Calculated properties

| Formula | Space group | System | Method | Remark | Result |
|---|---|---|---|---|---|
| MoIr$_{3}$Al$_{2}$ | P4/mmm | (101) surface, 13.8 Å thick film | MS-B86bl | - | calculated bandgap energy 0.0 eV |
| Cu$_{6}$BiAsTe$_{8}$ | Amm2 | - | PET-OMAD-S (machine-learned potential) | - | compression modulus 55 GPa |
| Cs$_{2}$CaF$_{4}$ | I4/mmm | (001) surface, 7.4 Å thick film | HSE | - | ionization potential (IP) 7.3 eV |
| NbWS$_{4}$ | P1 | neutral tungsten vacancy, 36-atom cell, μ$_{i}$ = μ$_{i}$(pure element) | SG4 | doubtful: it includes the strain energy of another functional's geometry | energy of formation 6.3 eV |
| Pt$_{5}$Pd$_{7}$ | Cm | neutral palladium vacancy (site 2 of 7), 36-atom simulation cell, Pd-rich chemical potentials | HSE | doubtful: it includes the strain energy of another functional's geometry | energy of formation 1.1 eV |
| Mg$_{2}$LaAu$_{4}$Zn | R$\bar{3}$m | (11$\bar{2}$0) surface, 4.5 Å thick film | r²SCAN | - | DOS near E$_{F}$ (about ±0.2 eV) 0.528 states/eV per atom |
| BaScCuTe$_{3}$ | Cmcm | - | GGA-PBEsol | - | mean atomic volume 28 Å3/atom |
| RhPt$_{2}$Pd$_{8}$ | C2/m | (001) surface, 11.8 Å thick film | GGA-PBEsol | - | specific surface energy 2.2 J m-2 |
| PtCd4 | I4/m | - | r²SCAN | - | crystallographic density D$_{x}$ 11.30 g/cc; average nearest-neighbor distance 2.932 Å; unit cell dimension a 6.717 Å; cell length c 4.198 Å; average distance from Cd to its 12 nearest neighbors 2.998 Å |
| Ta$_{6}$NbVC$_{4}$ | P3m1 | neutral vanadium-on-niobium antisite, 48-atom cell, μ$_{i}$ = μ$_{i}$(pure element) | GGA-PBEsol | - | energy of formation 0.3 eV |
| zirconium disulfide (ZrS$_{2}$) | R$\bar{3}$m | freestanding sheet, 2-layer | vdW-DF3-opt1 | - | electron affinity (EA) 5.6 eV |
| Fe6CoPd5 | Immm | - | EAM (force field) | - | minimum optical phonon frequency ω$_{min}$ at the Γ point (imaginary modes negative) 85.88 1/cm |